First-principles data

With EV93, we obtain for BaCaAl$_4$O$_8$ (space group Pm, no. 6) (-2.25% (100) biaxial strain) a computed electronic band gap of 4.95 eV.
With PET-OMAD-S (machine-learned potential), we obtain for Tl$_2$YBiS$_4$ (space group P$\bar{1}$, no. 2) a volume per atom of 24.9 A^3/atom.